With PBEsol ΔSCF on r2SCAN+rVV10 geometries, we obtain for a Cl atom (bonded to In of the surface) of the adsorbed product of the step MoO2Cl2 → MoO2Cl* + Cl* on pristine InP(110) (surface coverage 0.68 nm⁻²) (remark: not checked against measurements; the product may have lower forms) a core-level Cl 2p3/2 binding-energy shift (relative to Cl bonded to Mo in gaseous MoO2Cl2) of -3.91 eV.

With RPBE on rescaled r2SCAN geometries, we obtain for a self-supporting film (orientation (0001), thickness 0.8 nm) of molybdenum phosphide (space group P-6m2) (5 atomic planes, Mo termination on each side, ordered O adsorption on the top surface at 5.5 atoms nm⁻²) (remark: not checked against measurements) an adsorption energy per O atom (against ½ O2, negative if bound, without zero-point energy) of -3.87 eV.

Calculations on Y,Ga-codoped polar orthorhombic (Pca2_1) Hf0.5Zr0.5O2 with Y on 6.25% and Ga on 6.25% of the cation sites and compensating vacancies on 3.12% of the O sites (stress-free, one Hf14Zr14Y2Ga2O62 SQS, monodomain, 1 = long axis, 3 = polarization direction with fluorite as the nonpolar reference) with DFT-LDA (remark: not checked against measurements) yield a piezoelectric constant e33 of -0.88 C/m², a piezoelectric constant e31 of 0.57 C/m², a piezoelectric constant e32 of -1.94 C/m², a piezoelectric constant e15 of 0.20 C/m² and a piezoelectric constant e24 of 0.82 C/m².

Calculations on the reaction aniline → NHPh* + H* (by N-H scission, opening one of the surface's Si-Si bonds) on Si(100)-(2×1) surface with one OH and one H per dimer and all OH groups aligned on one side of the row (1.18 nm² of surface per supercell) with optB88-vdW//r2SCAN+rVV10 (remark: not checked against measurements) yield a reaction energy (from the separated reactants to the adsorbed products, with the surface annealed) of -0.94 eV.